DFT results

Calculations on Ca2InVO6 (P2_1/c) with r²SCAN yield a shear modulus of 84.8 GPa, a tensile modulus of 218 GPa, a Poisson's ratio σ of 0.29, a volumetric mass density of 4.86 g/cc, a bulk modulus (K) of 169 GPa and a universal elastic anisotropy (A_U) of 0.13.
With r²SCAN+rVV10, we obtain for LiBiSn2Se4 (P2/m) an average Bader charge of Li of 0.90 e, an average Bader charge of Bi of 1.06 e, an average Bader charge of Sn of 0.96 e and an average Bader charge of Se of -0.97 e.
With r²SCAN, we obtain for YScPtGa (Amm2) an occupation n_4s per Ga atom of 1.2, an occupied Ga 4s band center relative to the Fermi level of -6.50 eV, an occupation n_4p per Ga atom of 2.5 and an occupied Ga 4p band center relative to the Fermi level of -2.15 eV.
Calculations on La3FeWO6S3 (P6_3/m) with r²SCAN yield an average spin moment per Fe atom including induced moments of 4.7 μB.
Calculations on Sb4O7 (P-1) with r²SCAN yield a distance between the nearest antimony and oxygen atoms of 1.94 angstrom.
Calculations on BiO2 (I4/m) with r²SCAN yield a spectral reflectance R(λ) at 450 nm of 13 %, a spectral reflectance R(λ) at 550 nm of 14 %, a spectral reflectance R(λ) at 633 nm of 11 % and a spectral reflectance R(λ) at 650 nm of 10 %.
Calculations on Cu3SiO4 (I-42m) with r²SCAN yield an average Bader charge of Cu of 0.87 e, an average Bader charge of Si of 3.30 e and an average Bader charge of O of -1.48 e.
Calculations on Cs2WS4 (Pnma) with r²SCAN+rVV10 yield an elastic constant C44 of 7.3 GPa, an elastic constant C55 of 9.7 GPa and an elastic constant C66 of 8.5 GPa.
Calculations on ScAg3In (Cmcm) with r²SCAN yield an average Bader charge of Sc of 1.55 e, an average Bader charge of Ag of -0.56 e and an average Bader charge of In of 0.14 e.
With r²SCAN, we obtain for La2Y3Si4 (P2_1/c) a Bader volume averaged over La sites of 24.8 Å3, a Bader volume averaged over Y sites of 17.1 Å3 and a Bader volume averaged over Si sites of 31.1 Å3.
With r²SCAN+SOC, we obtain for C18H9N5 (P-1) a valence-band spin splitting of 0.00 meV, a coefficient α of the SOC-induced valence-band spin splitting of 0.00 eV Å, a SOC-induced conduction-band spin splitting of 0.00 meV and a spin-splitting parameter α of the conduction band of 0.00 eV Å.
With r²SCAN, we obtain for double perovskite LiNd2OsO6 a m_h at 8° to the (001) plane normal of 2.1 m_e, a hole effective mass along [010] of 3.3 m_e and a hole effective mass at 8 degrees from the crystallographic a direction of 4.1 m_e.
Calculations on Sn5AsSe4 (I4/m) with r²SCAN+rVV10 yield an unscreened plasma energy of the conduction electrons of 3.86 eV, a lowest of the three principal unscreened plasma energies of 3.64 eV, an energy of the lowest-lying plasmon of 15.73 eV, a solar-weighted absorptance of an optically thick sample of 41 %, a visible light transmission (VLT) through a 10 nm film of 8 % and a spectral extent of optical hyperbolicity of 0.00 eV.
With r²SCAN, we obtain for Nb3Cr3N (Fd-3m) an enthalpy of formation of -0.34 eV atom⁻¹.
Calculations on Zr2Mn3Si4 (P21/c) with r²SCAN yield a mean atomic volume of 14.8 Å^3/atom.
Calculations on GdNi3 (R-3m) with r²SCAN yield an elastic constant C11 of 221 GPa, an elastic constant C12 of 111 GPa, an elastic constant C13 of 88.4 GPa, an elastic constant C33 of 235 GPa, an elastic constant C44 of 56.9 GPa and an elastic constant C14 of 9.3 GPa.